LDA run on ScInAlN3 [C2/c] (remark: doubtful) finished: hole eff. mass (directional harmonic avg.) = 0.595 m_0